SCAN predicts that δ-tungsten mononitride (P-6m2, no. 187) has a density of states at the Fermi level of 0.494 states/eV per atom and a mean Fermi velocity of 7.287 10⁵ m/s.
LDA gives PbRu2ZrO6 (P4/mmm) (remark: doubtful) a density of states at the Fermi level of 0.737 states/eV per atom.
SCAN predicts that cubic perovskite SrNbO3 (Pm-3m) (-1.2% biaxial strain in the (001) plane) (remark: doubtful: the k-mesh, or the interpolation on it, may be too coarse) has a density of states at the Fermi level of 0.247 states/eV per atom.
PBEsol gives ZrWSi4 (F222, no. 22) (with the lattice vectors of TiWSi4) a density of states at the Fermi level of 0.288 states/eV per atom.
PBE predicts that PbSiGe2 (P3m1, no. 156) ((0001) in-plane biaxial strain of +0.75%) has a density of states at the Fermi level of 0.248 states/eV per atom, an energy relative to the unstrained cell of 0.816 meV/atom and a mean in-plane stress, positive in tension of 0.746 GPa.
PBEsol predicts that titanium disilicide (Fm-3m, no. 225) has a density of states at the Fermi level of 1.250 states/eV per atom and a mean Fermi velocity of 3.139 10⁵ m/s.
PBE gives Mo (Im-3m) a density of states at the Fermi level of 0.601 states/eV per atom and a mean Fermi velocity of 7.886 10⁵ m/s.
PBEsol predicts that Pb2ZnH6 (I4/mmm, no. 139) has a density of states at the Fermi level of 0.139 states/eV per atom.
PBE gives TiVSi2 (Cmmm, no. 65) (under an applied pressure of 4 GPa) a density of states at the Fermi level of 0.642 states/eV per atom.
LDA predicts that RuSi2 (Fm-3m, no. 225) has a density of states at the Fermi level of 0.914 states/eV per atom.
WC gives Rh (Fm-3m) a density of states at the Fermi level of 1.314 states/eV per atom and a mean Fermi velocity of 6.033 10⁵ m/s.
PBE gives W2AlNi (Pmm2, no. 25) (under an applied pressure of 8 GPa) a density of states at the Fermi level of 0.971 states/eV per atom and a mean Fermi velocity of 2.650 10⁵ m/s.
LDA gives Mn2AsBr (P3m1, no. 156) (under an applied pressure of 4 GPa) a density of states at the Fermi level of 0.821 states/eV per atom, a mean Fermi velocity of 1.557 10⁵ m/s and a largest spin moment on one atom of 3.046 μB.
rev-vdW-DF2 predicts that L11 NiCu (under an applied pressure of 2 GPa) has a density of states at the Fermi level of 0.752 states/eV per atom and a mean Fermi velocity of 3.987 10⁵ m/s.
PBEsol predicts that scandium monoarsenide (Fm-3m, no. 225) (with the lattice vectors of ScSb) has a density of states at the Fermi level of 0.136 states/eV per atom, a shear modulus (Hill average) of 32.36 GPa, a Young's modulus (Hill average) of 74.13 GPa, an elastic constant C11 of 68.88 GPa, an elastic constant C12 of 17.84 GPa and an elastic constant C44 of 37.92 GPa.
PBE predicts that CSi3 (P-4m2, no. 115) (+2.25% [100]/[001] shear strain) has a density of states at the Fermi level of 0.115 states/eV per atom, an energy relative to the unstrained cell of 2.622 meV/atom and a shear stress of 2.513 GPa.
revPBE predicts that PtNi3Al4 (P4/mmm, no. 123) has a density of states at the Fermi level of 0.419 states/eV per atom.
PBE gives IrTiSi2 (Pmn21, no. 31) a density of states at the Fermi level of 0.604 states/eV per atom.
PBE+D3(BJ) predicts that GaS (F-43m) has a density of states at the Fermi level of 0.841 states/eV per atom, a mean Fermi velocity of 3.600 10⁵ m/s and an energy relative to the R-3m structure of 463.5 meV/atom.
LDA predicts that TaMoS2Se2 (P3m1, no. 156) has a density of states at the Fermi level of 0.496 states/eV per atom.
PBE gives GaAlC (F-43m, no. 216) a density of states at the Fermi level of 0.300 states/eV per atom and a mean Fermi velocity of 10.17 10⁵ m/s.
rVV10 gives Ge2VSbTe5 (P3m1, no. 156) a density of states at the Fermi level of 0.504 states/eV per atom, a spin polarisation near the Fermi level of 92.36 % and a largest spin moment on one atom of 2.095 μB.
LDA predicts that CuBiH4 (Cmmm, no. 65) has a density of states at the Fermi level of 0.213 states/eV per atom.
r2SCAN+rVV10 predicts that VMoSe3S (P3m1, no. 156) (under an applied pressure of 3 GPa) has a density of states at the Fermi level of 0.115 states/eV per atom, a spin polarisation near the Fermi level of -64.46 % and a largest spin moment on one atom of 1.010 μB.